Calculated properties

BEEF-vdW run on Ba2NiN2 (001) in I4/mmm, no. 139, film thickness 18.9 Å finished: magnetic moment per atom = 0.40 μB per atom
HSE12s run on wurtz-stannite Ag2HgGeS4 in Pmn21, no. 31 finished: median optical transition energy E_med = 6.256 eV
HSE06 hybrid DFT run on CoCuAl2 (110) in Fm-3m, no. 225, film thickness 6.1 Å finished: work function φ = 4.79 eV
HSE06 hybrid DFT run on Co2Al5 in P63/mmc, no. 194, zinc substituting for cobalt (Zn_{Co}) (6-fold site), 1 in every 8 substituted finished: density of states within about 0.4 eV of the Fermi energy = 0.242 states/eV per atom
DFT-LDA run on RbKZn2P2 in P-3m1, (11-20) surface, 8.1 Å film finished: IP = 3.52 eV
vdW-DF-cx run on Cd7Se5Te2 in I-4m2, no. 119, neutral missing selenium atom (v_{Se}) (site 2 of 3), 28-site supercell, all Δμ = 0 relative to the elemental phases (remark: doubtful: it includes the strain energy of another functional's geometry) finished: formation energy = 2.87 eV
vdW-DF-cx run on Sr2MgIn7 in P-4m2, no. 115, neutral strontium antisite on the magnesium site (Sr_{Mg}), 40-site supercell, all Δμ = 0 relative to the elemental phases (remark: doubtful: it includes the strain energy of another functional's geometry) finished: formation energy = 0.17 eV
MACE-MPA-0 (machine-learned potential) run on BaSrSb2O7 in Amm2, no. 38 finished: compression modulus = 106 GPa